Simulation summary

[DFT (r2SCAN)] ordered Zr0.75Ti0.25O2 (I-42m, tetragonal) (remark: has imaginary modes): most imaginary phonon frequency = -18 cm-1, highest phonon frequency = 799 cm-1, highest longitudinal phonon frequency at gamma = 799 cm-1
[r2SCAN and r2SCAN+rVV10] BaSrMgAs2 (barium strontium magnesium arsenide) (Cmc21, orthorhombic): largest Pockels coefficient = 3.27 pm/V, largest n3r = 71.0 pm/V, largest n3r over the permittivity along the field = 4.82 pm/V
[HSE06 + spin-orbit coupling] CuSbAs2 (I-42d, tetragonal), negative charge carriers (e⁻): Seebeck coefficient at 900 K (doping 1e+18 per cm³) = -13 μV/K, Seebeck coefficient at 900 K (doping 1e+19 per cm³) = -28 μV/K, Seebeck coefficient at 900 K (doping 1e+20 per cm³) = -128 μV/K, Seebeck coefficient at 900 K (doping 1e+21 per cm³) = -101 μV/K
[r2SCAN + spin-orbit coupling] Hg4CdS5 (P3m1) (remark: The undoped crystal's own electrons and holes change the coefficient by 10 μV/K or more up to 10¹⁹ per cm³ at 300 K, up to 10²⁰ at 600 K and up to 10²⁰ at 900 K, and the second set's often at heavier doping and lower temperature too. Those values, of which some even have their sign reversed, hang on the gap, and on giving electrons and holes the same relaxation time. r2SCAN usually makes a gap too narrow. HSE06 gives these bands a gap of 0.64 eV): undoped conductivity over relaxation time (300 K) = 0.23 ×10¹⁸ per Ω m s, undoped conductivity over relaxation time (600 K) = 0.90 ×10¹⁸ per Ω m s, undoped conductivity over relaxation time (900 K) = 1.8 ×10¹⁸ per Ω m s